First-principles data

Y4Te3SeF4 (space group Cm); HSE06 hybrid DFT (remark: doubtful: it includes the strain energy of another functional's geometry); energy of mixing from YSeF and YTeF in the R-3m structure: 6.497 meV/atom
Y₄TeSe₃F₄ (space group Cm, monoclinic); HSE06 hybrid DFT (remark: doubtful: it includes the strain energy of another functional's geometry); energy of mixing from YSeF and YTeF in the R-3m structure: 7.062 meV/atom